amorphous InGaZnO4, In atom (bonded to 6 O; 3.43 Å from the defect) at interstitial H (charge -1; as H on metal; nearest metals Zn at 1.7 Å, Ga at 1.9 Å, In at 3.0 Å, In at 3.3 Å and Zn at 3.4 Å); HSE06 on r2SCAN geometries (remark: such values missed their lab check, which had only other elements; a learned potential made the glass; usually not the lowest form at this charge); nuclear quadrupole interaction constant C_Q(¹¹⁵In): 191 MHz